According to r2SCAN+rVV10, K2BaO2 (P-3m1) has a mass density of 3.96 g/cc, an energy above the lowest-energy combination of other phases of 40 meV atom⁻¹ and a cohesive energy E$_c$ of 3.77 eV per atom.
At the r2SCAN+rVV10 level, (SF$_6$)(F$_2$) (P$\bar{1}$, No. 2) shows a mass density of 2.62 g/cc, an energy above the lowest-energy combination of other phases of 9 meV atom⁻¹ and a cohesive energy E$_c$ of 2.67 eV per atom.
At the DFT (r2SCAN) level, Sr$_2$BiScO$_6$ (P2$_1$/c, No. 14) shows a mass density of 6.31 g/cc, an energy above the lowest-energy combination of other phases of -57 meV atom⁻¹ and a cohesive energy E$_c$ of 5.37 eV per atom.
According to r2SCAN+U, ZnNi12O6(OH)10F4 (C2/m) has a mass density of 4.99 g/cc.